First-principles data

1. GaSrH₅ (P2₁, No. 4): DFT (r2SCAN) average volume per atom 12.1 Å3/atom